Calculated properties

Task: estimate the r2SCAN+rVV10 result for NiSi(001) covered by NbAs2(20-1).
Answer: work of separation 2.11 J/m², shortest distance across 2.36 Å and contact potential 0.64 eV

Q: What does r2SCAN+rVV10 with HSE06 band edges give for cubic CdSe(110) deposited on Cs2TeCl6(110)?
A: The valence offset (film less substrate) is 1.44 eV and the conduction offset (film less substrate) is -0.36 eV.

Task: estimate the r2SCAN+rVV10 with HSE06 band edges result for CuRhO2(10-14) deposited on SnO2(110).
Answer: valence offset (film less substrate) 2.47 eV and conduction offset (film less substrate) 1.91 eV

Task: estimate the r2SCAN result for an YSb contact to β-Ga2O3(100).
Answer: interface energy -1.60 J/m²

Task: estimate the HSE06 with spin–orbit coupling result for the interface of MgS0.625Se0.25Te0.125 with HgMgSe (6.25% Hg) (substrate: InP(110)).
Answer: electron barrier from the first layer into the second -0.177 eV, hole barrier from the first layer into the second 0.196 eV, computed first layer's gap 3.112 eV and computed second layer's gap 3.131 eV

Task: estimate the r2SCAN+rVV10 with HSE06 band edges result for WS2(0001) deposited on Zn2PN3(100).
Answer: valence offset (film less substrate) 0.20 eV and conduction offset (film less substrate) -2.51 eV

Task: estimate the r2SCAN+rVV10 with HSE06 band edges result for the 2D heterostructure Mo0.75W0.25Te2/MoSeTe (remark: this method failed a lab check: barrier for holes).
Answer: hole barrier from the lower sheet into the upper -0.023 eV

Q: What does r2SCAN+rVV10 give for Sc4C3(110) covered by YSi(001)?
A: The shortest distance across is 2.01 Å.

Task: estimate the r2SCAN+rVV10 result for Cmce Ga(100) on Fm-3m SrSe(100).
Answer: shortest distance across 2.68 Å and interface dipole 1.18 eV

Q: What does r2SCAN+rVV10 give for monoclinic ZrO2(11-1) covered by TiB(001) (remark: this method failed a lab check: work of separation)?
A: The work of separation is 2.24 J/m².

Q: What does r2SCAN with HSE06 band edges give for a HfW gate on a-ZrO2 (remark: a learned potential made the glass; doubtful)?
A: The hole barrier is 4.215 eV.

Task: estimate the r2SCAN+rVV10 result for PbZrO3(001) covered by MgMoN2(10-12).
Answer: work of separation 2.09 J/m², shortest distance across 2.03 Å and interface dipole 1.17 eV